Crystal & Symmetry & Functional & Result & experimental value \\
\hline
ordered W$_{0.5}$Mo$_{0.5}$PI & P$\bar{6}$m2 & rev-vdW-DF2 & density ρ 7.979 g/cm^3; average nearest-neighbor distance 2.627 Å; unit-cell parameter a 3.399 Å; c-axis length 12.39 Å; P-site bond length averaged over the 3 nearest neighbours 2.450 Å & - \\
TiTa$_{2}$C$_{3}$ & Immm & DFT-PBE & density ρ 11.31 g/cm^3; average nearest-neighbor distance 2.206 Å; unit-cell parameter a 3.140 Å; lattice constant b 4.431 Å; c-axis length 9.409 Å; Ta-site bond length averaged over the 6 nearest neighbours 2.223 Å & - \\
LaBi & Fm-3m & DFT-PBE & density ρ 7.838 g/cm^3; average nearest-neighbor distance 3.328 Å; unit-cell parameter a 6.656 Å; Bi-site bond length averaged over the 6 nearest neighbours 3.328 Å & a = 6.57 Å (NaCl type (B1)) \\
ordered Al$_{0.25}$In$_{0.75}$P & P$\bar{4}$3m & DFT-PBEsol & density ρ 4.282 g/cm^3; average nearest-neighbor distance 2.444 Å; unit-cell parameter a 5.770 Å; Al-site bond length averaged over the 4 nearest neighbours 2.389 Å & - \\